Calculated properties

According to HSE06 on r2SCAN+rVV10 geometries, α-PbO2-type TiO2 with 1 Sb for Ti and 1 N for O in 16 formula units (lowest arrangement found, stress-free, space group P1) (remark: not checked against measurements; the α-PbO2-type cell's phonons weren't tested) has a calculated energy gap of 3.27 eV. At the DFT-r2SCAN level, an O atom (bonded to 1 In and 3 Zn; 2.88 Å from the defect) at an O vacancy holding one H (charge +1; as H on metal; the missing O was bonded to 1 In and 3 Zn; nearest metals Zn at 1.9 Å, Zn at 1.9 Å, In at 2.4 Å, Zn at 2.8 Å and In at 3.0 Å) in In-Zn-O in the amorphous phase (In:Zn at. ratio 1:2) (remark: not checked against measurements; a learned potential made the glass; includes a lasting rearrangement of the glass; without the cell's charged background, about 0.2 eV higher per unit of positive charge; with the core hole its sign may differ) shows an O 1s binding energy shift without final-state effects, relative to the O average in the defect-free film of 0.39 eV and an O 1s BE shift (initial state only, same atom, defective minus pristine) of -0.26 eV. According to r2SCAN+rVV10, the etch step (*Ge)SiHF2 → *GeF + SiHF(g) (SiHF leaving) on Ge(111) with a monolayer of H (one on each outermost Ge atom) (1.25 nm² cell) (remark: this method missed its lab check on barriers; the products lie above the transition state; the saddle covers only part of the step; the saddle may be that of another motion) has a kinetic barrier of 2.92 eV and an overall activation barrier including desorption (largest uphill energy difference from any state to a later one) of 3.69 eV. According to LAK on r2SCAN geometries, an O atom (of a hydroxyl; neighbours Zn at 1.98 Å (which has 4 O), Zn at 2.01 Å (4 O), Zn at 2.07 Å (4 O); H at 0.982 Å; 0.98 Å from the defect) at two interstitial H from a split H2 (charge 0; as one H on metal and a hydroxyl; the metals nearest to either H are Zn at 1.7 Å, Zn at 1.7 Å, Zn at 2.3 Å, Zn at 2.4 Å and Zn at 2.6 Å) in In-Zn-O in the amorphous phase (In:Zn at. ratio 1:5) (remark: such values missed their lab check; a learned potential made the glass) has a ¹⁷O quadrupolar coupling constant C_Q of -5.49 MHz and an asymmetry ηQ of the quadrupole coupling tensor of 0.55.